Simulation summary

A (10-14) slab of CuLiO2 (space group R-3m, rhombohedral) was studied in r2SCAN+U+rVV10, where its E_vac − EF equals 5.57 eV.
Nb2Sn2O7 (space group C2/c, monoclinic) was studied in HSE06, where its volume equals 15.3 Å^3/atom.
Within r2SCAN+rVV10, a (100) slab of Zr2As (space group I4/mmm, tetragonal) is found to have an E_vac − EF of 3.55 eV.
Li on Be's site in Be4BPS4 (space group R3m) was studied in r2SCAN, against HSE06's band edges, where its energy of the defect's acceptor level (E_VBM = 0) equals 0.15 eV and its min(ET − EV, EC − ET) for the deepest defect level equals 0.15 eV.
The (10-11) surface of (XeF2)(TeF6) (space group R-3) was studied in r2SCAN+rVV10, where its surface energy equals 0.09 J/m2.
Within r2SCAN+U, AuMn5Ag6F36 (space group P-1, triclinic) is found to have a volume of 13.0 Å^3/atom.
FeMoP (space group P-62m, hexagonal) was studied in r2SCAN, where its theoretical band gap equals 0.00 eV.
Within r2SCAN, a (100) slab of PdMg2Te2 (space group I-42d, tetragonal) is found to have an E_vac − E_VBM of 4.63 eV.
MgSe2 (space group Pnnm, orthorhombic) was studied in r2SCAN, where its hydrogenic donor binding energy equals 75.6 meV, its donor Bohr radius equals 9.7 Å and its effective static dielectric constant seen by a point charge equals 9.8.
NaSr7Al4Nb4O24 (space group P-43m) was studied in r2SCAN, where its volume equals 11.8 Å^3/atom.
IrRe4N (space group P-6m2, hexagonal) was studied in r2SCAN, where its density ρ equals 20.33 g/cm3, its energy above the lowest-energy combination of other phases equals 32 meV/atom, its crystal binding energy relative to isolated atoms equals 7.17 eV per atom and its DOS at EF equals 0.43 per eV per atom.
A (10-2) slab of Zr2PdN3 (space group P21/m, monoclinic) was studied in r2SCAN, where its surface energy equals 1.37 J/m2.
Si16C15N (space group Pm) was studied in r2SCAN, at 300 K, where its electron DOS mass equals 0.63 m_e and its hole DOS mass equals 1.16 m_e.
Within HSE06, CaLi2B4C4 (space group P2/c, monoclinic) is found to have a theoretical band gap of 1.22 eV.
Within r2SCAN+rVV10, HgNa2SiSe4 (space group I-4, tetragonal) is found to have a density ρ of 4.49 g/cm3 and a crystal binding energy relative to isolated atoms of 3.11 eV per atom.
Sc5As2Se (space group P4/nmm, tetragonal) was studied in r2SCAN, where its surface energy weighted by Wulff facet area fractions equals 0.70 J/m2, its percentage area of the main crystallographic form in the equilibrium habit equals 52 %, its flatness of the crystal's equilibrium form equals 2.25, its elongation of the equilibrium morphology equals 1, its particle sphericity from the Wulff construction equals 0.80 and its energy of formation of a 5 nm nanocrystal equals -1.144 eV per atom.
TiCa7N6 (space group Ibam, orthorhombic) was studied in r2SCAN, where its volume equals 16.4 Å^3/atom.
A (100) slab of PtBaGe (space group P213, cubic) was studied in r2SCAN, where its E_vac − EF equals 2.90 eV.
Mo2Gd2O7 (space group Fd-3m, cubic) was studied in r2SCAN, where its surface energy weighted by Wulff facet area fractions equals 1.17 J/m2, its flatness of the crystal's equilibrium form equals 1, its elongation of the equilibrium morphology equals 1 and its energy of formation of a 5 nm nanocrystal equals -2.727 eV per atom.
AlZr3Ge2Si3 (space group Cmcm, orthorhombic) was studied in r2SCAN, where its volume equals 17.4 Å^3/atom.
Within r2SCAN+rVV10, Zn8Cd7EuTe8Se8 (space group R3m, rhombohedral) is found to have a volume of 28.9 Å^3/atom.
A neutral In vacancy in Sm3IrIn5 (space group P-62m) was studied in r2SCAN (remark: 4f moments left out), where its total magnetic moment difference (cell with one vacancy minus perfect cell) equals 0.00 μ_B.
A (101) slab of SnBeCuNaS4 (space group I-4, tetragonal) was studied in r2SCAN (remark: may be polar), where its surface energy equals 0.35 J/m2.
KZnHTe (space group P21/m) was studied in r2SCAN+rVV10, where its theoretical band gap equals 2.36 eV.